With PET-OMat-S (machine-learned potential), we obtain for Al5Ni3 (C2/m) a shear modulus (Hill average) of 36.03 GPa, a Young's modulus (Hill average) of 97.53 GPa, a Poisson's ratio (Hill average) of 0.354, a longitudinal speed of sound in a polycrystal of 5.728 km/s, a transverse speed of sound in a polycrystal of 2.726 km/s and an elastic Debye temperature of 385.2 K.
Calculations on MoTa4Zr (Amm2) with MACE-MPA-0 (machine-learned potential) yield a shear modulus (Hill average) of 34.99 GPa, a Young's modulus (Hill average) of 98.32 GPa, a Poisson's ratio (Hill average) of 0.405, a longitudinal speed of sound in a polycrystal of 3.994 km/s, a transverse speed of sound in a polycrystal of 1.596 km/s and an elastic Debye temperature of 204.1 K.
Calculations on C4HfSi3 (P-43m) (Imm2 chemical order, 50% hetero-pairs) with PET-OMat-S (machine-learned potential) yield a shear modulus (Hill average) of 82.73 GPa, a Young's modulus (Hill average) of 215.8 GPa, a highest zone-centre vibration of the computed cell of 815.2 cm⁻¹, an energy relative to the Amm2 order of 7.890 meV/atom, a Poisson's ratio (Hill average) of 0.304 and a longitudinal speed of sound in a polycrystal of 7.361 km/s.
Calculations on Nb2O6Sr (Pbcn) with MACE-MPA-0 (machine-learned potential) yield a shear modulus (Hill average) of 43.60 GPa, a Young's modulus (Hill average) of 111.7 GPa, a Poisson's ratio (Hill average) of 0.281, a longitudinal speed of sound in a polycrystal of 5.443 km/s, a transverse speed of sound in a polycrystal of 3.004 km/s and an elastic Debye temperature of 412.5 K.
With MACE-MPA-0 (machine-learned potential), we obtain for NbNi4Pd2Zn (P-4m2) a shear modulus (Hill average) of 79.33 GPa, a Young's modulus (Hill average) of 206.8 GPa, an elastic constant C11 of 260.8 GPa, an elastic constant C12 of 150.0 GPa, an elastic constant C13 of 133.8 GPa and an elastic constant C33 of 229.9 GPa.
With SevenNet-l3i5 (machine-learned potential), we obtain for Co6InGa3Al2 (Cm) a shear modulus (Hill average) of 57.18 GPa, a Young's modulus (Hill average) of 154.6 GPa, a Poisson's ratio (Hill average) of 0.351, a longitudinal speed of sound in a polycrystal of 5.537 km/s, a transverse speed of sound in a polycrystal of 2.650 km/s and an elastic Debye temperature of 383.0 K.
With MACE-MPA-0 (machine-learned potential), we obtain for Nb3Mo13 (Amm2) a shear modulus (Hill average) of 102.9 GPa, a Young's modulus (Hill average) of 276.6 GPa, a Poisson's ratio (Hill average) of 0.344, a longitudinal speed of sound in a polycrystal of 6.636 km/s, a transverse speed of sound in a polycrystal of 3.236 km/s and an elastic Debye temperature of 428.5 K.
With SevenNet-l3i5 (machine-learned potential), we obtain for Ba2CuF2O2 (I4/mmm) a shear modulus (Hill average) of 35.89 GPa, a Young's modulus (Hill average) of 93.00 GPa, an elastic constant C11 of 139.7 GPa, an elastic constant C12 of 59.42 GPa, an elastic constant C13 of 42.20 GPa and an elastic constant C33 of 120.4 GPa.